First-principles data

InTiHf₂ (space group P4/mmm, #123) / r2SCAN meta-GGA / volume-normalised absorption cross-section of a small spherical particle in water over 400–700 nm 16 μm²/μm³ / volume-normalised absorption cross-section of a small spherical particle in water over 700–1350 nm 4.8 μm²/μm³
Al₃Au₄AgLa₂ (space group P4̄m2, #115) / r2SCAN meta-GGA / volume-normalised absorption cross-section of a small spherical particle in water over 400–700 nm 27 μm²/μm³ / volume-normalised absorption cross-section of a small spherical particle in water over 700–1350 nm 5.1 μm²/μm³